L12 hafnium trialuminide
functional: PBEsol + spin-orbit coupling
Tc (μ* = 0.10): 0.47 K
Tc (μ* = 0.16): 0.00 K

Hf2AlN MAX phase
functional: PBEsol + spin-orbit coupling
Tc (μ* = 0.10): 0.13 K
Tc (μ* = 0.16): 0.00 K

BaGe6 (space group Cmcm, No. 63)
functional: r2SCAN
Tc (μ* = 0.10): 3.7 K
Tc (μ* = 0.16): 1.8 K

cubic Laves phase LuAl2
functional: r2SCAN
Tc (μ* = 0.10): 0.32 K
Tc (μ* = 0.16): 0.00 K

Pt2Al3 (space group P-3m1, No. 164)
functional: r2SCAN
Tc (μ* = 0.10): 0.00 K
Tc (μ* = 0.16): 0.00 K

Ca2IrSi (space group R3m, No. 160)
functional: PBEsol + spin-orbit coupling
Tc (μ* = 0.10): 2.4 K
Tc (μ* = 0.16): 1.0 K

A15 V3Ir
functional: PBEsol + spin-orbit coupling
Tc (μ* = 0.10): 0.35 K
Tc (μ* = 0.16): 0.00 K

B19 WIr
functional: PBEsol + spin-orbit coupling
Tc (μ* = 0.10): 0.93 K
Tc (μ* = 0.16): 0.14 K